Computed values

| formula | case | method | remark | result |
|---|---|---|---|---|
| antiphase boundary on (0 0 1) with displacement vector 1/2[1 -1 0] in L12 Al3Lu | - | PBEsol | not checked against measurements | antiphase boundary energy 0.397 J/m² |
| amorphous WO3 with 4.1 OH/nm² (model of the native oxide on W) | reaction O-H* + Ru(EtCp)2 → O-Ru(EtCp)* + EtCpH (Ru(EtCp)2 = bis(ethylcyclopentadienyl)ruthenium) at a full inhibitor layer of butylphosphonic acid (bound by BuPO3H2 + OH* → PC4H10O3* + H2O; 1.4 per nm²), less one molecule per cell,, A = 1.46 nm² per cell | r2SCAN+rVV10 | not checked against measurements; one patch of a glass that a learned potential made; the separated products may be too high | reaction energy (from the separated reactants to the separated products) 0.55 eV |